* CsLiSeO3·2H2O (space group Cm): hybrid DFT (HSE06) calculated VBM–CBM gap 5.91 eV
* In3PtBa3 (space group No. 12): DFT (r2SCAN) calculated VBM–CBM gap 0.00 eV
* Sc3WC3 (space group Cmcm): DFT (r2SCAN) calculated VBM–CBM gap 0.00 eV
* WNiLi4O6 (space group No. 5): hybrid DFT (HSE06) calculated VBM–CBM gap 3.97 eV
* Y3WO9B (space group No. 173): hybrid DFT (HSE06) calculated VBM–CBM gap 4.90 eV
* Cs2KYBr6 (space group P21/c): hybrid DFT (HSE06) calculated VBM–CBM gap 5.75 eV
* Rb4Cd3Br10 (space group I4/mmm): hybrid DFT (HSE06) calculated VBM–CBM gap 2.38 eV
* IrAuSb4 (space group P21/c): hybrid DFT (HSE06) calculated VBM–CBM gap 0.00 eV
* Ra3SeO6 (space group No. 148): DFT (r2SCAN) calculated VBM–CBM gap 3.28 eV
* Cs2VBr4F2 (space group C2/m): hybrid DFT (HSE06) calculated VBM–CBM gap 2.42 eV
* La2PdO2 (space group I4/mmm): hybrid DFT (HSE06) calculated VBM–CBM gap 0.30 eV
* NbHfN (space group No. 156): hybrid DFT (HSE06) calculated VBM–CBM gap 0.00 eV
* C8H20BiCuI5N (space group No. 2): r2SCAN+rVV10 calculated VBM–CBM gap 2.12 eV
* Zn8NbTi3 (space group No. 156): DFT (r2SCAN) calculated VBM–CBM gap 0.00 eV
* C32H26O8 (space group P-1): r2SCAN+rVV10 calculated VBM–CBM gap 1.84 eV
* Fe2Hf3Si3 (space group No. 63): DFT (r2SCAN) calculated VBM–CBM gap 0.00 eV